When a neutral vacant germanium site (Va(Ge)) in SrCa2In2Ge (Cmcm) (36-atom supercell) is calculated with DFT-r2SCAN, the near-Fermi-level density of states (DOS, window half-width ≈ 0.4 eV) is 0.441 states/eV per atom.

When Sc2Cu2Si3 (P21/m) is calculated with DFT-r2SCAN, the near-Fermi-level density of states (DOS, window half-width ≈ 0.4 eV) is 0.270 states/eV per atom.

We ran r2SCAN+D3(BJ)-ATM on SrIr2In2 (P4/nmm) and found that its near-Fermi-level density of states (DOS, window half-width ≈ 0.4 eV) is 0.391 states/eV per atom.

We ran DFT-HSE06 on FeZn2 (I41/amd) and found that its near-Fermi-level density of states (DOS, window half-width ≈ 0.4 eV) is 0.207 states/eV per atom, its spin polarisation of the electronic states near the Fermi level is 1.13 % and its maximum local spin moment is 3.032 μB.

We ran rev-vdW-DF2 on V5CrPd2 (P-4m2) (remark: doubtful) and found that its near-Fermi-level density of states (DOS, window half-width ≈ 0.4 eV) is 1.349 states/eV per atom, its spin polarisation of the electronic states near the Fermi level is -3.51 %, its maximum local spin moment is 1.374 μB and its ΔH_mix relative to V3Pd (Pm-3n) and Cr3Pd (Pm-3n) is -2.338 meV atom⁻¹.

We ran DFT-PBEsol on a neutral vacant palladium site (Va(Pd)) (next to 1 Fe and 11 Pd) in FePd8 (I4/mmm) (27-atom supercell) and found that its near-Fermi-level density of states (DOS, window half-width ≈ 0.4 eV) is 1.098 states/eV per atom, its spin polarisation of the electronic states near the Fermi level is -13.21 % and its maximum local spin moment is 3.378 μB.

When arsenic on the selenium site (As(Se)) in NpSbSe (P4/nmm) (1 of 8 replaced) is calculated with DFT-r2SCAN, the near-Fermi-level density of states (DOS, window half-width ≈ 0.4 eV) is 0.459 states/eV per atom, the spin polarisation of the electronic states near the Fermi level is 83.14 %, the net spin magnetic moment per cell is 30.99 μB and the maximum local spin moment is 3.730 μB.

When UMoB4 (Cmmm) is calculated with DFT-PBEsol, the near-Fermi-level density of states (DOS, window half-width ≈ 0.4 eV) is 0.812 states/eV per atom.

When a neutral vacant niobium site (Va(Nb)) in ScNbB3 (Cmcm) (50-atom supercell) is calculated with HISS, the near-Fermi-level density of states (DOS, window half-width ≈ 0.4 eV) is 0.222 states/eV per atom.

We ran r2SCAN+SOC on LaNiIn (P31m) and found that its near-Fermi-level density of states (DOS, window half-width ≈ 0.4 eV) is 0.692 states/eV per atom.

We ran DFT-PBEsol on Ti8AlGa5 (C2/m) and found that its near-Fermi-level density of states (DOS, window half-width ≈ 0.4 eV) is 0.558 states/eV per atom, its G_Hill is 102.2 GPa, its isotropic Young's modulus in the Voigt–Reuss–Hill (VRH) scheme is 242.8 GPa, its highest zone-center phonon frequency of the computed cell is 407.5 cm-1, its ΔH_mix relative to Ti4Al3 (P6/mmm) and Ti4Ga3 (P6/mmm) is -5.395 meV atom⁻¹ and its ν_VRH is 0.188.

When Sc2Pt5Zn (Pbam) is calculated with WC, the near-Fermi-level density of states (DOS, window half-width ≈ 0.4 eV) is 0.168 states/eV per atom.

We ran WC on Zn substituting for Ag (next to 8 Ag and 4 Sn) in Ag5Sn2 (P-1) (1 in 20) and found that its near-Fermi-level density of states (DOS, window half-width ≈ 0.4 eV) is 0.303 states/eV per atom.

When Cs2U2HfTiTe10 (P2/m) is calculated with DFT-HSE06, the near-Fermi-level density of states (DOS, window half-width ≈ 0.4 eV) is 0.232 states/eV per atom, the spin polarisation of the electronic states near the Fermi level is 13.93 % and the maximum local spin moment is 1.998 μB.

When Nb4IrRhAl6 (P-3m1) is calculated with SCAN, the near-Fermi-level density of states (DOS, window half-width ≈ 0.4 eV) is 0.521 states/eV per atom.

We ran DFT-r2SCAN on a neutral B vacancy in Fe4Co3NiB4 (Amm2) (36-atom cell) and found that its near-Fermi-level density of states (DOS, window half-width ≈ 0.4 eV) is 0.564 states/eV per atom, its spin polarisation of the electronic states near the Fermi level is -50.46 %, its net spin magnetic moment per cell is 42.8 μB and its maximum local spin moment is 2.744 μB.

We ran DFT-HSE06 on a neutral vacant yttrium site (Va(Y)) (site 2 of 2) in Y3Au7Ga4 (P-1) (28-atom supercell) and found that its near-Fermi-level density of states (DOS, window half-width ≈ 0.4 eV) is 0.378 states/eV per atom.

We ran DFT-r2SCAN on Ag9Cu3Sn4 (Pm) (remark: doubtful) and found that its near-Fermi-level density of states (DOS, window half-width ≈ 0.4 eV) is 0.278 states/eV per atom.

When a neutral vacant antimony site (Va(Sb)) (8-fold site) in La4Sb3O4 (C2) (33-atom supercell) is calculated with BLYP (remark: doubtful: the average over energy may be far from the value at the Fermi level itself, and can even change the other way), the near-Fermi-level density of states (DOS, window half-width ≈ 0.4 eV) is 0.180 states/eV per atom.

When a neutral Bi-on-Ca antisite in SrCaBi6 (P4/mmm) (32-atom cell) is calculated with DFT-HSE06 (remark: doubtful), the near-Fermi-level density of states (DOS, window half-width ≈ 0.4 eV) is 0.514 states/eV per atom.

We ran r2SCAN+SOC on Sb substituting for Mg in MgCu2O3 (Pmmn) (1 in 8) and found that its near-Fermi-level density of states (DOS, window half-width ≈ 0.4 eV) is 0.417 states/eV per atom.

When neutral niobium on the tantalum site (Nb(Ta)) (site 2 of 3) in Ta5Nb7 (Cmmm) (24-atom supercell) is calculated with r2SCAN-L, the near-Fermi-level density of states (DOS, window half-width ≈ 0.4 eV) is 1.409 states/eV per atom.

When calcium on the potassium site (Ca(K)) in K2HfTaO6 (Fm-3m) (1 of 8 replaced) is calculated with AM05, the near-Fermi-level density of states (DOS, window half-width ≈ 0.4 eV) is 0.410 states/eV per atom.

When Sb substituting for Ge in Si7C5Ge2 (Imm2) (1 in 4) is calculated with SCAN+rVV10, the near-Fermi-level density of states (DOS, window half-width ≈ 0.4 eV) is 0.097 states/eV per atom.

We ran DFT-r2SCAN on a neutral vacant barium site (Va(Ba)) in Ba2YAg3Bi4 (P-4m2) (30-atom supercell) and found that its near-Fermi-level density of states (DOS, window half-width ≈ 0.4 eV) is 0.288 states/eV per atom.

We ran DFT-PBEsol on V substituting for Mo in Mo2CSi (P-6m2) (1 in 18) and found that its near-Fermi-level density of states (DOS, window half-width ≈ 0.4 eV) is 0.541 states/eV per atom.

When neutral platinum on the gallium site (Pt(Ga)) (5-fold site) in La2Pt4Ga3Si (P-4m2) (30-atom supercell) is calculated with HISS, the near-Fermi-level density of states (DOS, window half-width ≈ 0.4 eV) is 0.424 states/eV per atom.

When Pb substituting for Al (site 1 of 3) in Sr2Ag3ZnAl4 (P-4m2) (25% Pb) is calculated with r2SCAN-L, the near-Fermi-level density of states (DOS, window half-width ≈ 0.4 eV) is 0.451 states/eV per atom.

When FeCo3Pt2Ni6 (Immm) is calculated with DFT-PBEsol, the near-Fermi-level density of states (DOS, window half-width ≈ 0.4 eV) is 1.172 states/eV per atom, the spin polarisation of the electronic states near the Fermi level is -57.61 %, the maximum local spin moment is 2.780 μB and the ΔH_mix relative to FePt5Ni6 (Immm) and FeCo5Ni6 (Immm) is 1.223 meV atom⁻¹.

When CuTeSe (P213) is calculated with DFT (LDA), the near-Fermi-level density of states (DOS, window half-width ≈ 0.4 eV) is 0.608 states/eV per atom.

We ran DFT (LDA) on palladium on the nickel site (Pd(Ni)) in Fe5Pt3Ni2 (P4/mmm) (doped with 25% palladium) and found that its near-Fermi-level density of states (DOS, window half-width ≈ 0.4 eV) is 0.844 states/eV per atom, its spin polarisation of the electronic states near the Fermi level is -41.53 %, its net spin magnetic moment per cell is 31.82 μB and its maximum local spin moment is 2.743 μB.

We ran DFT-r2SCAN on Ti10Sn7 (P-31m) and found that its near-Fermi-level density of states (DOS, window half-width ≈ 0.4 eV) is 0.824 states/eV per atom.